Simulation summary

According to MACE-MPA-0 (machine-learned potential), TiO2 [No. 92] (pressure: 4.5 GPa) has an enthalpy difference with respect to the Fd-3m structure of -185.8 meV per atom.

According to LDA, stishovite (SiO2) [P42/mnm] (at 1.5 GPa) (remark: doubtful: it includes the strain energy of another functional's geometry) has an enthalpy difference with respect to the Fd-3m structure of -95.30 meV per atom.